DFT results

Within PBEsol, BaCoSeSO₈ (Cm, No. 8) (remark: doubtful: the run may have ended in a false, metastable or unconverged electronic or spin state) is found to have an energy of mixing from BaCoS2O8 and BaCoSe2O8 in the C2/m structure of 3.411 meV/atom.